DFT results

Nb₆AlGaC₂ [Amm2] by PET-OMat-S (machine-learned potential) => volume 15.2 Å³ per atom
Hf₅SnSb₂ [C2/c], substitutional indium on the tin site (InSn), 1 in 4 by r2SCAN+D3(BJ)-ATM => electronic density of states near the Fermi level (within about 0.4 eV) 0.628 states/eV per atom
InNH₅OF₄ [P1̄], neutral fluorine vacancy (VF) (site 4 of 4), 24-atom cell by LMBJ => net magnetic moment of the simulation cell (spin only) 1 μB, largest on-site spin moment 0.493 μB
Ca2OsInO6 [P21/c], Ga substituting for In, 1 in 4 by r²SCAN (remark: not the ground state) => substitutional energy -0.34 eV
ScTiSnN [P6₃mc] by HSEsol => calculated band gap 0.00 eV
TaW₃Mo₄ [P2/m] by PET-OMat-S (machine-learned potential) => isotropic shear modulus μ (Hill approximation) 115.3 GPa, Young's modulus (Voigt–Reuss–Hill average) 301.6 GPa, max. Γ phonon freq. (computed cell) 251.0 1/cm, Poisson's ratio νH in the Hill approximation 0.307, polycrystalline P-wave velocity 5.385 km s⁻¹, polycrystalline transverse sound velocity 2.840 km s⁻¹
Zn₄SbPN₆ [Cm] by PBEsol => directionally averaged hole effective mass (harmonic mean) 0.848 m0, isotropic shear modulus μ (Hill approximation) 77.35 GPa, Young's modulus (Voigt–Reuss–Hill average) 200.4 GPa, max. Γ phonon freq. (computed cell) 892.2 1/cm, formation energy referenced to the Cmc21 phases of Zn₂PN₃ and Zn₂SbN₃ 19.41 meV/atom, Poisson's ratio νH in the Hill approximation 0.295
Zr3GaN2 [P63/mmc], C substituting for N, 1 in 12 by PBEsol => substitutional energy 1.77 eV
PdAu₄Ag₄ [I4/mmm] by r2SCAN+D3(BJ) => volume 16.7 Å³ per atom
NaLa₂TaO₆ [R3], substitutional sulfur on the oxygen site (SO) (site 1 of 2), 1 in 24 by r²SCAN (remark: doubtful: it includes the strain energy of another functional's geometry) => substitutional energy 3.52 eV
Fe₅Ga [Cmmm], (100)-oriented surface, 5.9 Å film by HSE12 => E_vac − EF 4.58 eV
AlZrTaO₆ [P4₂nm] by HSE06 => calculated lowest direct bandgap 4.470 eV
Mg₅Bi [R32], (101̄0)-oriented surface, 4.8 Å film by r²SCAN => avg. NN distance rNN 3.024 Å, slab thickness d between the centres of the outermost atoms 4.679 Å, shortest interatomic contact 2.932 Å
Rb₂NbI₆ [Fm3̄m] by r²SCAN => electronic density of states near the Fermi level (within about 0.4 eV) 0.768 states/eV per atom
C15 lanthanum dialuminide, neutral lanthanum vacancy (VLa), 24-atom cell by r2SCAN+SOC => electronic density of states near the Fermi level (within about 0.4 eV) 0.514 states/eV per atom
NbSn₂S₆, neutral tin vacancy (VSn) in a sheet, 36-atom cell, from the pure elements by r²SCAN => defect formation enthalpy ΔHf 3.30 eV
BaPd4B [Pnma], neutral Pd interstitial, 24-atom cell by PBEsol => electronic density of states near the Fermi level (within about 0.4 eV) 0.296 states/eV per atom
Pd2Au5Zn [Pbam], Li substituting for Au (site 2 of 3), 5% Li by GAM => electronic density of states near the Fermi level (within about 0.4 eV) 0.259 states/eV per atom
hexagonal YH₃O₃, (0001)-oriented surface, 8.7 Å film by LDA => electron affinity (EA) 1.74 eV
Ca₂In₂Bi₃, (001)-oriented slab, about 10 Å thick ({0001} on the underlying hexagonal axes), with Tl for the outermost In by HSE06 => E_vac − EF 3.87 eV
SrCu [Pnma] by r²SCAN => unit-cell edge length a 16.49 Å, b 4.402 Å, c lattice constant 6.232 Å
Bi2SbAu3F18 [Immm] by PBEsol => formation energy from the elements -1.69 eV atom⁻¹
Cs2KCrBr6 [Fm-3m], (110) surface, 15.7 Å film by HSE06 => net spin moment 0.30 Bohr magnetons per atom
CsI2Br [Pnma], (010) surface, 13.1 Å film by r²SCAN => electron affinity (EA) 3.80 eV